r²SCAN run on NiSi (space group Pnma), O trapped at a vacancy of Ni, O next to 3 Si (remark: not checked against measurements) finished: interstitial O–vacancy binding energy without zero-point correction (positive = attractive) = 2.17 eV, binding energy Eb between the vacancy and the O interstitial (zero-point vibrations included, positive if binding is favourable) = 2.17 eV